1. GeSi8C [R3m, no. 160], at 4 GPa: SG4 calculated band gap 0.00 eV
2. PrIrPt [Imma, no. 74], -1% uniaxial strain along [100]: vdW-DF-cx+U+SOC calculated band gap 0.00 eV
3. Cd3HgSb4AsP3 [Cm, no. 8]: HSE calculated band gap 0.00 eV
4. HfZrNbN3 [P-6m2, no. 187]: r²SCAN calculated band gap 0.00 eV
5. Y4N2Br3Cl3 [Cm, no. 8]: DD-RSH-CAM+SOC calculated band gap 4.10 eV
6. ZnCd4S2Se3 [R3m], -2% biaxial strain in the (0001) plane: AK13 calculated band gap 2.03 eV
7. BaLa2HfO6 [R3, no. 146]: r2SCAN+D3(BJ) calculated band gap 4.43 eV
8. SnGeN2 [I-42d, no. 122]: BEEF-vdW (remark: doubtful: the gap is so narrow that the bands may be crossed or inverted) calculated band gap 0.12 eV
9. MgHgS2 [P-4m2, no. 115], -1% uniaxial strain along [100]: GGA-PBEsol calculated band gap 1.02 eV
10. wurtzite GaAs, +3% biaxial strain in the (11-20) plane, other dimensions held: HSE calculated band gap 0.64 eV [experimental value: GaAs (phase not stated): band gap = 1.42 eV (approximate, undoped)]
11. AlSiP [P3m1, no. 156]: HSE calculated band gap 1.66 eV
12. BaSr2S3 [P-3m1]: GGA-PBEsol calculated band gap 2.10 eV
13. Cd4ZnS4Se [R3m, no. 160], +1.2% biaxial strain in the (0001) plane: PBEsol+U calculated band gap 0.99 eV
14. Ta2Cr3Mn [R-3m, no. 166]: HSEsol calculated band gap 0.00 eV
15. GaAlN2 [I-42d], -1.5% biaxial strain in the (001) plane: DD-r2SCANH calculated band gap 4.97 eV
16. CaPd2SiAs [I4mm, no. 107]: r²SCAN calculated band gap 0.00 eV
17. Mo6IrPt [Pm-3, no. 200]: HSE calculated band gap 0.00 eV
18. ZrPd2In [Fm-3m, no. 225]: sX-LDA calculated band gap 0.00 eV [experimental value: band gap = 0 eV (Heusler, a metal, no gap)]
19. CsAuMgTe2 [Cmme, no. 67]: HSE calculated band gap 2.87 eV
20. PbCd2Te3 [Pmn21, no. 31]: HSE calculated band gap 1.83 eV
21. half-Heusler HfPtGe: DD-PBE0 calculated band gap 1.41 eV
22. Ca2As [I4/mmm, no. 139]: HSE (remark: doubtful) calculated band gap 0.47 eV
23. Ta2MoVS8 [Pmm2, no. 25]: r2SCAN+rVV10 calculated band gap 0.00 eV
24. Sb2Te3 [P-3m1]: r2SCAN+D3(BJ) calculated band gap 0.38 eV [experimental value: Sb2Te3 (R-3m): band gap = 0.3 eV (300 K)]